DFT results

transition-state theory on HSE06-D3(BJ)//r2SCAN+rVV10 predicts that HfCl4 adsorbed on a full inhibitor layer of 1,2-ethanedithiol (bound by ethanedithiol + OH* → C2H5S2* + H2O; 3.3 per nm²) on amorphous HfO2 with 6.7 OH per nm² (1.19 nm² cell, gas at 10 Pa) (remark: not checked against measurements; one patch of a glass that a learned potential made; with estimated vibrations) has a common logarithm of the fraction of sites occupied by the intact molecule at equilibrium at 250 °C, disregarding reactions of -2.0.